Simulation summary

Q: What does r2SCAN+rVV10 give for InSbO$_3$ (space group Pnma, no. 62)?
A: The E$_f$ is -1.65 eV per atom.

Task: estimate the optB86b-vdW result for CO$_2$ (space group P4$_2$/mnm, no. 136).
Answer: E$_f$ -1.37 eV per atom

Q: What does r2SCAN+rVV10 give for GeTaS$_4$ (space group P2$_1$/m, no. 11)?
A: The E$_f$ is -0.74 eV per atom.

Q: What does r2SCAN meta-GGA give for Mg$_2$Sc$_2$O$_5$ (space group P6$_3$/mmc, no. 194)?
A: The E$_f$ is -3.33 eV per atom.

Task: estimate the r2SCAN meta-GGA result for MgCdZnO$_3$ (space group P4/nmm, no. 129).
Answer: E$_f$ -1.82 eV per atom

Q: What does r2SCAN+rVV10 give for Zr$_2$Fe$_3$Os (space group P6$_3$/mmc, no. 194)?
A: The E$_f$ is -0.28 eV per atom.

Task: estimate the r2SCAN+U result for black dioptase (CuSiO$_3$).
Answer: E$_f$ -2.16 eV per atom

Task: estimate the r2SCAN meta-GGA result for MnFe$_2$N$_3$ (space group Imm2, no. 44).
Answer: E$_f$ -0.25 eV per atom

Task: estimate the r2SCAN meta-GGA result for Bi$_2$O$_3$(SeO$_4$) (space group P2$_1$, no. 4).
Answer: E$_f$ -0.79 eV per atom

Task: estimate the r2SCAN+rVV10 result for Ti$_2$O$_3$(SO$_4$) (space group C2/m, no. 12).
Answer: E$_f$ -2.56 eV per atom

Task: estimate the r2SCAN+rVV10 result for PtO(NO$_3$)$_2$ (space group P2$_1$, no. 4).
Answer: E$_f$ -0.30 eV per atom

Task: estimate the r2SCAN meta-GGA result for AgTiVO$_5$ (space group P$\bar{1}$, no. 2).
Answer: E$_f$ -2.37 eV per atom